DFT results

In experiments on K2WO4 (C2/m), the density is 4.208 g/cm³ (monoclinic). At the r2SCAN+rVV10 level, potassium wolframate (space group C2/m, No. 12) shows a density of 4.36 g/cm³, an energy above competing phases of -86 meV/atom and a cohesive energy of 5.46 eV/atom.
At the DFT-r2SCAN level, Hg4SeTe3 (space group P-43m, No. 215) shows a density of 7.72 g/cm³, an energy above competing phases of 10 meV/atom, a cohesive energy of 1.60 eV/atom and a states at Fermi level of 0.01 per eV per atom.
According to DFT-r2SCAN, Al3Hf5Ni (space group P63/mcm, No. 193) has a density of 10.11 g/cm³, an energy above competing phases of 138 meV/atom, a cohesive energy of 5.58 eV/atom and a states at Fermi level of 0.86 per eV per atom.
At the DFT-r2SCAN level, Co2GeIn2O8 (space group C2/m, No. 12) shows a density of 6.64 g/cm³, an energy above competing phases of 28 meV/atom and a cohesive energy of 4.76 eV/atom.
According to DFT-r2SCAN, BiCd2VO6 (space group Cmc21) has a density of 6.87 g/cm³, an energy above competing phases of -5 meV/atom and a cohesive energy of 4.42 eV/atom.
At the DFT-r2SCAN level, Al16In8N23 (space group P3m1, No. 156) (no spin) shows a density of 4.82 g/cm³, a cohesive energy of 4.96 eV/atom and a states at Fermi level of 0.093 per eV per atom.
At the DFT-r2SCAN level, AgCuZnSnSe4 (space group I-4) shows a density of 5.65 g/cm³, an energy above competing phases of 13 meV/atom and a cohesive energy of 3.14 eV/atom.
According to DFT-r2SCAN, Fe5O12Si3 (space group Cc, No. 9) has a density of 4.60 g/cm³, an energy above competing phases of 123 meV/atom and a cohesive energy of 5.67 eV/atom.